Calculated properties

* monoclinic Lu3Cu2AgO6 (C2/m): HSE06+BSE (remark: doubtful) lowest direct exciton binding energy 0.546 eV, refractive index n at 589 nm with electron-hole interaction 2.325
* W2IrRh (I4/mmm): DFT (PBEsol) ⟨ρλ⟩ (orientational average) 7.943 10⁻¹⁶ Ω m², basal-plane ρλ 7.460 10⁻¹⁶ Ω m², c-axis resistivity scaling figure of merit (ρ_0λ) 9.124 10⁻¹⁶ Ω m², Poisson's ratio (Hill) 0.266, longitudinal acoustic velocity (polycrystalline average) 5.632 km/s, shear sound speed (polycrystalline) 3.180 km/s